Simulation summary

Crystal	Symmetry	System	Functional	Remark	Result
Sr3MnN3	Cmcm	-	DFT-r2SCAN	-	√⟨u²⟩ per Cartesian component for Sr at 0 K 0.041 Å; √⟨u²⟩ per Cartesian component for Mn at 0 K 0.039 Å; √⟨u²⟩ per Cartesian component for N at 0 K 0.062 Å
Cs4Sb2O5	Cm	-	r2SCAN+rVV10	-	max. phonon frequency 728 cm-1; highest zone-centre LO frequency 727 cm-1
Ag2CdSnTe4	I-42m	-	r2SCAN + SOC	The undoped crystal's own electrons and holes change the coefficient by 10 μV/K or more up to 10¹⁹ per cm³ at 300 K, up to 10¹⁹ at 600 K and up to 10²⁰ at 900 K, and the second set's often at heavier doping and lower temperature too. Those values, of which some even have their sign reversed, hang on the gap, and on giving electrons and holes the same relaxation time. r2SCAN usually makes a gap too narrow. HSE06 gives these bands a gap of 0.38 eV	undoped electrical conductivity over relaxation time along the a axis at room temperature 0.31 ×10¹⁸ per Ω m s; undoped electrical conductivity over relaxation time along the a axis at 600 K 1.1 ×10¹⁸ per Ω m s; undoped electrical conductivity over relaxation time along the a axis at 900 K 2.6 ×10¹⁸ per Ω m s; intrinsic σ/τ along c at room temperature 0.26 ×10¹⁸ per Ω m s; intrinsic σ/τ along c at 600 K 0.95 ×10¹⁸ per Ω m s; intrinsic σ/τ along c at 900 K 2.2 ×10¹⁸ per Ω m s
C16H16I2O14Zn2	C2	mobile electrons	r2SCAN + SOC	The electrons are so heavy that they may hop rather than move in bands, which the calculation assumes	Seebeck coefficient at 600 K and a carrier concentration of 1e+18 cm⁻³ -723 μV K⁻¹; Seebeck coefficient at 600 K and a carrier concentration of 1e+19 cm⁻³ -525 μV K⁻¹; Seebeck coefficient at 600 K and a carrier concentration of 1e+20 cm⁻³ -325 μV K⁻¹; Seebeck coefficient at 600 K and a carrier concentration of 1e+21 cm⁻³ -109 μV K⁻¹